[r2SCAN+rVV10] 4H-SiC(000-1), with one H on each top C atom, after adsorbing 3.1 HF per nm², 0.98 nm² cell (remark: a rebuilt layer, which a real surface needn't reach; from a provisional projection; on the hexagonally stacked one of this polytype's two terraces): ICOHP(H-C), mean for added H bonded to 1 C = -9.28 eV, average H–C ICOBI of added H atoms coordinated to 1 C = 0.91